Simulation summary

(11-20)-oriented Cd4SnS4Se surface (R3m), 7.8 Å film by LDA -> E_vac − E_VBM 5.05 eV
Mg2GeO4 (R-3), neutral V_Mg defect (site 1 of 2), 42-atom cell by PBEsol -> total magnetic moment per cell 2 Bohr magnetons, largest local magnetic moment (spin contribution) 0.394 Bohr magnetons
3R-CuInO2, Pd_In defect, 1 in 7 by r2SCAN0 (remark: doubtful: the run may have ended in a false, metastable or unconverged electronic or spin state) -> theoretical largest spacing between adjacent energy levels near the Fermi level 1.636 eV, theoretical electronic gap between occupied and empty levels 0.000 eV, largest local magnetic moment (spin contribution) 1.024 Bohr magnetons
CoCu2 (P-6m2), (11-20) surface, 4.9 Å film by HSE06 -> theoretical electronic band gap 0.00 eV
orthorhombic CuGeO3 (Pmma), Te substituting for Ge, 1 in 6 by rVV10 (remark: not the ground state) -> ΔE_sub 3.06 eV
MnRhCl6 (C2) by PBEsol+DMFT -> largest persistent d-electron local moment in the paramagnet 4.062 Bohr magnetons, largest equal-time local magnetic moment of any d shell 4.146 Bohr magnetons
BaMnPtO6 (P312), neutral V_Ba defect, 54-atom cell by HSE06 -> theoretical largest spacing between adjacent energy levels near the Fermi level 0.624 eV, theoretical electronic gap between occupied and empty levels 0.000 eV, total magnetic moment per cell 4 Bohr magnetons, largest local magnetic moment (spin contribution) 2.868 Bohr magnetons
CuSnBiSe3 (P21/m), neutral V_Sn defect, 24-atom cell by HSE06 -> theoretical electronic gap between occupied and empty levels 0.000 eV, largest local magnetic moment (spin contribution) 0.000 Bohr magnetons